Simulation summary

According to HSE06 with spin-orbit coupling where it matters, over all directions, α-quartz-type GaAsO4 (P3121) has an effective mass of electrons of 0.43 m0.
According to r²SCAN+rVV10, CdMnI4 (No. 12) has an effective mass of electrons of 0.60 m0.
At the HSE06 with spin-orbit coupling where it matters, over all directions level, MgHfN2 (I41/amd) shows an effective mass of electrons of 0.27 m0.
According to r²SCAN+rVV10, without spin-orbit coupling, over all directions, chalcopyrite silver aluminum telluride has an effective mass of electrons of 0.15 m0.
At the r²SCAN+rVV10 level, MgScAlO4 (No. 160) shows an effective mass of electrons of 2.46 m0.
According to r²SCAN, without spin-orbit coupling, over all directions, SrLuCuS3 (No. 63) has an effective mass of electrons of 0.59 m0.
According to r²SCAN, without spin-orbit coupling, over all directions, calcium indate (No. 62) has an effective mass of electrons of 0.29 m0.
According to r²SCAN+rVV10, without spin-orbit coupling, over all directions, ErInO3 (P63cm) has an effective mass of electrons of 0.38 m0.
At the HSE06 with spin-orbit coupling where it matters, over all directions level, Ba8Ti3Nb4O24 (P-3m1) (carriers: electrons) shows an effective mass of electrons of 1.60 m0.
At the HSE06 with spin-orbit coupling where it matters level, Bi4Ta2O11 (P-1) shows an effective mass of electrons of 2.22 m0.
At the r²SCAN, without spin-orbit coupling, over all directions level, MgCdO2 (R-3m) shows an effective mass of electrons of 0.26 m0.
According to r²SCAN, without spin-orbit coupling, over all directions, Ca2Cu2HfS5 (C2/m) has an effective mass of electrons of 0.49 m0.
At the HSE06 with spin-orbit coupling where it matters, over all directions level, cadmium orthogermanate (No. 62) shows an effective mass of electrons of 0.32 m0. In the lab, Cd2GeO4 (amorphous) shows an electron mass of 0.33 m_e.
At the r²SCAN+rVV10 level, GdBiS3 (No. 62) shows an effective mass of electrons of 0.99 m0.
At the HSE06 with spin-orbit coupling where it matters, over all directions level, TiSn9O20 (No. 12) shows an effective mass of electrons of 0.27 m0.
According to r²SCAN+rVV10, CuHg2AlTe4 (No. 31) has an effective mass of electrons of 0.07 m0.